Calculated properties

Compound & Space group & Case & Theory & Remark & Result \\
\hline
aqueous cleavage of the B-N bond of B(OH)2-NHB(NH2)2 (a cluster model of boron nitride) by OH⁻ & - & 3 further explicit waters, etchant at 1 mol/L, associative path & ωB97M-V/SMD//B3LYP-D4 & this method missed its lab check & electronic energy of the product complex relative to the separated reactants -92.6 kJ/mol \\
silicon carbide & P6$_{3}$mc, #186 & 4H polytype, in shear on (11-20) along [0001], other stresses relaxed & HSE06 on r2SCAN geometries & the same calculation in r2SCAN missed its lab check; in r2SCAN an instability sets in before the peak & ideal shear strength (estimated at r2SCAN's peak strain) 47.4 GPa \\